Computed values

At the B3LYP-D4/C-PCM level, the SiH2(SiH3)-H cluster (silicon model) with its Si-H bond oxidized by H2O2 and NH3 in aqueous solution (3 additional explicit water molecules, 1 M preassociated etchant, stepwise oxidation) (remark: this method missed its lab check) shows an increase in Gibbs energy at 25 °C across the pair of points setting the barrier in ωB97M-V of 108.1 kJ mol⁻¹.
At the B3LYP-D4/C-PCM level, the cleavage of the Ta–O bond by H3PO4 in water for the TaO(OH)2-OTaO(OH)2 cluster model of Ta2O5 (extra explicit waters: 4, etchant: 1 M, path: new group binds to the metal first) (remark: this method missed its lab check; the metal has fewer neighbors than in many solids, so may react far more easily than its film; the metal may hold too few waters; ωB97M-V's barriers on metals are below measured ones; forms with a further bridge, which can be much lower, were left out) shows an increase in Gibbs energy at 25 °C across the pair of points setting the barrier in ωB97M-V of 62.4 kJ mol⁻¹.
According to B3LYP-D4/C-PCM, Si–N bond cleavage by F⁻ in the silicon nitride cluster model Si(NH2)2(OH)-NHSiH3 in aqueous solution (2 extra explicit H2O, [etchant] = 1 M, associative pathway) (remark: this method missed its lab check; ωB97M-V's Si-N barriers are far below those from measured etch rates) has an increase in Gibbs energy at 25 °C across the pair of points setting the barrier in ωB97M-V of 78.3 kJ mol⁻¹.